Calculated properties

Compound & Symmetry & Theory & Vacuum work function [eV] \\
\hline
Mg₅Ag₃(210) surface & No. 140 & r2SCAN & 3.94 \\